Computed values

crystal	space group	functional	result	observed
rock-salt cadmium sulphide	-	optB88-vdW	Hill-averaged shear modulus G_H 36.80 GPa; VRH Young's modulus 94.90 GPa; E − E_WZ 55.12 meV per atom; Poisson's ratio (Voigt–Reuss–Hill average) 0.289; longitudinal sound speed in the polycrystalline material 4.651 km/s; speed of sound (shear waves, polycrystal) 2.532 km/s	CdS (P63mc): shear modulus 15 GPa, Young's modulus 45 GPa, Poisson's ratio 0.38, transverse speed of sound 1.8 km/s (300 K); CdS (wurtzite, P63mc): longitudinal speed of sound 4.24 km/s
SrBaTi2O6	Fm-3m	PBE	Hill-averaged shear modulus G_H 107.8 GPa; VRH Young's modulus 265.9 GPa; Poisson's ratio (Voigt–Reuss–Hill average) 0.234; longitudinal sound speed in the polycrystalline material 7.519 km/s; speed of sound (shear waves, polycrystal) 4.431 km/s	-
wurtzite aluminum nitride	P63mc	PET-OMAD-S (machine-learned potential)	Hill-averaged shear modulus G_H 117.0 GPa; VRH Young's modulus 292.1 GPa; second-order elastic constant C11 370.1 GPa; second-order elastic constant C12 130.8 GPa; second-order elastic constant C13 93.82 GPa; second-order elastic constant C33 362.0 GPa	shear modulus 137 GPa (ceramic, 298 K, hot-pressed), Young's modulus 308 GPa (ceramic, 298 K, dense), C11 411 GPa (wurtzite, single crystal, Brillouin scattering), C12 140 GPa (hexagonal, single crystal, extracted by fitting measured SAW data, surface acoustic wave velocities), C13 99 GPa (wurtzite, 298 K), C33 395 GPa (hexagonal, single crystal, 298 K)
Ga2Al3P4As	Imm2	MACE-MPA-0 (machine-learned potential)	Hill-averaged shear modulus G_H 42.37 GPa; VRH Young's modulus 109.6 GPa; Poisson's ratio (Voigt–Reuss–Hill average) 0.294; empirically estimated Vickers hardness 6.398 GPa; longitudinal sound speed in the polycrystalline material 6.656 km/s; speed of sound (shear waves, polycrystal) 3.598 km/s	-